Crystal; Symmetry; Method; Result
CrTi₂S₄; C2/m, no. 12; DFT-r2SCAN; "mean Bader charge (Cr) 1.25 e; mean Bader charge (Ti) 1.69 e; mean Bader charge (S) -1.16 e"
YNi2GeP; I4mm; DFT-r2SCAN; "mean Bader charge (Y) 1.73 e; mean Bader charge (Ni) -0.19 e; mean Bader charge (Ge) -0.41 e; mean Bader charge (P) -0.92 e"
BaMgSbF₇; P2₁/c, no. 14; DFT-r2SCAN; "mean Bader charge (Ba) 1.76 e; mean Bader charge (Mg) 1.79 e; mean Bader charge (Sb) 2.26 e; mean Bader charge (F) -0.83 e"
CsScGe₂Br₈; P-3, no. 147; r²SCAN+rVV10; "mean Bader charge (Cs) 0.87 e; mean Bader charge (Sc) 1.91 e; mean Bader charge (Ge) 1.01 e; mean Bader charge (Br) -0.60 e"
Yb₂Au; Pnma, no. 62; DFT-r2SCAN; "mean Bader charge (Yb) 1.15 e; mean Bader charge (Au) -2.30 e"
La₁₀Sn₃Bi₃; P-62m, no. 189; DFT-r2SCAN; "mean Bader charge (La) 1.10 e; mean Bader charge (Sn) -1.96 e; mean Bader charge (Bi) -1.73 e"
TiNiCu; I4mm; DFT-r2SCAN; "mean Bader charge (Ti) 1.41 e; mean Bader charge (Ni) -0.81 e; mean Bader charge (Cu) -0.60 e"
Sr₆CuRu₂O₁₂; C2/m, no. 12; r²SCAN+U; "mean Bader charge (Sr) 1.60 e; mean Bader charge (Cu) 1.25 e; mean Bader charge (Ru) 2.07 e; mean Bader charge (O) -1.25 e"
Ti₂Co₂PdAl₅; P4/mbm, no. 127; DFT-r2SCAN; "mean Bader charge (Ti) 1.32 e; mean Bader charge (Co) -3.31 e; mean Bader charge (Pd) -1.66 e; mean Bader charge (Al) 1.13 e"
VPd₈Al₂; C2/m, no. 12; DFT-r2SCAN; "mean Bader charge (V) 1.27 e; mean Bader charge (Pd) -0.64 e; mean Bader charge (Al) 1.93 e"
C14H14BrNO2; Cc; r²SCAN+rVV10; "mean Bader charge (C) 0.21 e; mean Bader charge (H) 0.07 e; mean Bader charge (O) -1.23 e; mean Bader charge (N) -1.29 e; mean Bader charge (Br) -0.16 e"
CaAg₂In; Fm-3m, no. 225; DFT-r2SCAN; "mean Bader charge (Ca) 1.36 e; mean Bader charge (Ag) -0.64 e; mean Bader charge (In) -0.09 e"
BaNi₂Ge; R-3m, no. 166; DFT-r2SCAN; "mean Bader charge (Ba) 1.18 e; mean Bader charge (Ni) -0.37 e; mean Bader charge (Ge) -0.43 e"
Y₃RuCu; Pmmn, no. 59; DFT-r2SCAN; "mean Bader charge (Y) 1.34 e; mean Bader charge (Ru) -2.45 e; mean Bader charge (Cu) -1.58 e"
RhPdZnSn; F-43m, no. 216; DFT-r2SCAN; "mean Bader charge (Rh) -0.69 e; mean Bader charge (Pd) -0.53 e; mean Bader charge (Zn) 0.50 e; mean Bader charge (Sn) 0.71 e"
ScNi2P2; P4/nmm; DFT-r2SCAN; "mean Bader charge (Sc) 1.65 e; mean Bader charge (Ni) -0.15 e; mean Bader charge (P) -0.67 e"